Calculated properties

Al-N bond breaking by OH⁻(aq) in AlN modeled as an Al(OH)F(H₂O)-NHAl(OH)₂(H₂O) cluster (3 further explicit waters, etchant at 1 mol/L, hydrolysis) was studied in ωB97M-V/C-PCM//B3LYP-D4 (remark: this method missed its lab check; the change with temperature is unreliable; the metal has fewer neighbors than in many solids, so may react far more easily than its film; the metal may hold too few waters; ωB97M-V's barriers on metals are below measured ones; forms with a further bridge, which can be much lower, were left out), where its log10 of the per-bond transition state theory rate in s⁻¹ at 80 °C in 1 M etchant equals 7.6.